Formula & Space group & System & Functional & Calculated E$_g$ [eV] & lab value \\
\hline
AlGa$_3$As$_3$Sb & Cm, No. 8 & ε_[001] = -1.6%, uniaxial & PBEsol & 0.41 & - \\
dhcp Pd & P63/mmc & +1% biaxial strain in the (0001) plane & revPBE+SOC & 0.00 & unstrained Pd (phase not stated): band gap = 0 eV (a metal, no gap) \\
Al$_2$In$_2$S$_5$O & C2, No. 5 & ε_[100] = -2%, uniaxial & PBEsol & 0.73 & - \\
SnHf$_3$S$_8$ & P$\bar{3}$m1, No. 164 & (0001) biaxial strain, ε = +3% & PBE0@PBE & 2.42 & - \\
PtSSe & P$\bar{1}$, No. 2 & P$\bar{1}$ atomic arrangement with 62% mixed pairs & r²SCAN+rVV10 & 0.00 & - \\
AlGa$_2$LuS$_6$ & R3, No. 146 & - & HSE06@PBE & 1.91 & - \\
Ge4SSe2Te & Pm & - & GW (G₀W₀@PBE) & 0.85 & - \\
Na2HCl & R-3m & -0.5% biaxial strain in the (10-10) plane & HSE06@PBE & 4.98 & - \\
AuAlAsCl & R3m & - & GW (G₀W₀@PBE) & 1.83 & - \\
GaW$_4$S$_8$ & F$\bar{4}$3m, No. 216 & - & PBEsol & 0.00 & - \\
Ga4SbAs3 & P-43m & - & r²SCANh & 0.61 & GaAs0.75Sb0.25 (alloy, F-43m): band gap = 1.08 eV (film, 300 K, photoemission) \\
PtSeTe & P$\bar{6}$m2, No. 187 & - & PBEsol & 0.00 & - \\